Simulation summary

Within HSE06-D3(BJ) on r²SCAN+rVV10 geometries, one H2O molecule on free-standing monolayer 1H-MoS2 with two S vacancies, one in each face and as close as they can be (dissociated and chemisorbed) (remark: one such state, which may not be the lowest) is found to have a total magnetic moment of 2 μB, a size of the largest atomic moment that opposes the main one (in its PAW sphere) of 0.11 μB, a size of the largest atomic moment (in its PAW sphere) of 0.66 μB and a calculated occupied–unoccupied gap at the Brillouin-zone centre (79-atom periodic sheet) of 1.54 eV. oxygen vacancy near the a-HfO2/a-Al2O3 interface (z = 0.5 Å into a-HfO2 (z = 0 at interface 2), bonding neighbors: 1 Al, 3 Hf) was studied in HSE06 (remark: one site in one model), where its total spin magnetic moment (q = +2) equals 0.00 μB and its shortest Al–Hf separation across the vacancy, charge state +2 equals 3.01 Å. Within HSE06, oxygen vacancy near the a-Al2O3/a-InGaZnO4 interface (z = 1.6 Å into a-InGaZnO4 (z = 0 at interface 2), bonding neighbors: 2 In, 2 Zn) (remark: one site in one model) is found to have a total spin magnetic moment (q = +1) of 1 μB, a shortest distance between Zn atoms on opposite sides of the vacancy, charge state +1 of 3.09 Å and a largest Hirshfeld-projected spin on any one atom, an Zn atom, charge state +1 of 0.33 μB. interstitial H near a-SiO2 on a-InGaZnO4, model 2 (5.1 Å from interface 2 in a-InGaZnO4, bonded to 1 O for q = +1 and to 1 Ga for q = -1) was studied in HSE06 (remark: one site in one model), where its total spin magnetic moment (q = -1) equals 0.00 μB, its d(H–Ga), shortest bond of the H atom, q = -1 equals 1.597 Å and its IAO charge of the H atom, charge state -1 equals -0.19 e. Within HSE06, V_Ga decorated with H near the a-Al2O3/a-InGa3Zn2O8 interface (2.2 Å deep in a-InGa3Zn2O8, measured from interface 1) (remark: one site in one model; the defect moves or rebonds away from this site) is found to have a total spin magnetic moment (q = -1) of 1 μB, a d(H–O), shortest bond of the H atom, q = -1 of 0.965 Å, an IAO charge of the H atom, charge state -1 of 0.41 e and a largest Hirshfeld-projected spin on any one atom, an O atom, charge state -1 of 0.83 μB. O vacancy with 2 added F atoms near the amorphous HfO2/amorphous InGa3Zn2O8 interface (5.8 Å deep in a-HfO2, measured from interface 1) was studied in HSE06 (remark: one site in one model), where its total spin magnetic moment (q = 0) equals 0.00 μB. Within HSE06, Al_Ga point defect in suspended monolayer GaS (remark: such sites, shapes and spins missed their lab check) is found to have an overall spin moment when the charge is +2 of 0.0 μB, a shortest Al–S interatomic distance at charge +2 of 2.17 Å, an atomic charge of Al by Bader partitioning, total charge +2 of 2.28 e, an overall spin moment when the charge is +1 of 1 μB, a shortest Al–S interatomic distance at charge +1 of 2.24 Å and an atomic charge of Al by Bader partitioning, total charge +1 of 2.07 e. Within HSE06, a Si dangling bond (backed by one Ge, one O and one Si) with added H near the interface of HfO2/SiO2 on Si0.75Ge0.25(001) strained to Si (0.6 Å into the Si0.75Ge0.25 from interface 1, the upper (001) face of Si0.75Ge0.25 against SiO2) (remark: one site in one model) is found to have a total spin magnetic moment (q = 0) of 0.00 μB.